r2SCAN+U predicts that Ac2CrO6 (space group C2/c) has a volume of 16 Å³ per atom.

r2SCAN+rVV10 gives CsF6Ta (space group R-3) a K_0 of 20 GPa.

r²SCAN gives a hexagonal La2O3(01-11) slab (space group P-3m1) a surface energy per unit area of 0.8 J m-2.

HSE predicts that LaLi3O12Ta2Ti2 (space group Pn-3) has a calculated electronic band gap of 3.9 eV.

r2SCAN with the gap of HSE06, with independent particles gives AlGe2O12Sn2Ta (space group Cmm2) a max. principal optical refractive index extrapolated to zero photon energy of 2.03 and a WDD single-effective-oscillator energy E_o of 10.0 eV.

r2SCAN+rVV10, from the optical spectrum gives Cu11CoIn4S16 (space group P-4m2) (wavelength: 555, thickness: 200) a plasma frequency of the conduction electrons of 2.74 eV.

an independent-particle absorption spectrum (r2SCAN+rVV10, shifted to HSE06's gap) predicts that DyS2 (space group P21/c) (remark: 4f levels left out) has a calculated optical absorption edge minus bandgap of 1.69 eV, a Δn(589 nm) of 0.839 and a n at 589 nm of 3.26.

perturbation theory (r2SCAN) predicts that Au3TaTe4 (space group P-43m) (temperature: 600, bands: hse06, carriers: electrons, doping: 19) has an ε_inf specified in the AMSET settings of 9.6.

Boltzmann transport at a constant relaxation time (r2SCAN's bands fitted to HSE06's, with spin-orbit coupling) gives B2O3 (space group Pbcn) (temperature: 300, bands: hse06, doping: 19) a Seebeck coefficient at 300 K and a hole concentration of 10¹⁹ cm⁻³ in the constant relaxation time approximation of 611 uV/K, a conductivity mass of holes (p = 10¹⁹ cm⁻³, T = 300 K) of 3.02 m_0, a p-type complexity factor N_v*K* at 300 K and p = 10¹⁹ cm⁻³ of 7.5, a (S²σ)_max for hole doping (CRTA, τ = 10 fs, T = 300 K) of 43.9 μW/(cm K²), a best-axis power factor S²σ at optimal hole doping at 300 K for a relaxation time of 10 fs of 79.0 μW/(cm K²) and a peak σS² along the most favourable axis relative to σS² along the least favourable axis at equal p-type doping (300 K) of 4.4.

r²SCAN predicts that Ir4OsPtSb6Ta3Y3 (space group P-62m) has a net magnetization of 0.0 μB/atom.

HSE06 with spin-orbit coupling where it matters, averaged at 300 K, over all directions gives BiCa8Li2Na2O4Sb3 (space group Pmmm) (carriers: both) an average effective mass of holes with the HSE06 hybrid functional of 0.18 m_0.

r2SCAN+rVV10 gives Ag3O5Rb12 (space group P-3m1) a mass density of 4.46 g/cm^3, an E_coh per atom of 2.48 eV per atom and a DOS(E_F) of 0.109 per eV per atom.